At the r2SCAN level, an H atom (neighbours Zn at 1.59 Å (which has 3 O), Zn at 1.77 Å (3 O); nearest O at 2.84 and 2.90 Å) at an O vacancy holding two H (charge 0; as two H on metals; the missing O was bonded to 1 Ga and 3 Zn; nearest metals Zn at 1.7 Å, Zn at 1.9 Å, Zn at 2.5 Å, Ga at 3.1 Å and In at 3.4 Å) in amorphous InGaZnO4 (a-InGaZnO4) (remark: such values missed their lab check, which had only other elements; a learned potential made the glass) shows a NQCC C_Q for ²H of 0.052 MHz and an EFG tensor asymmetry of 0.64.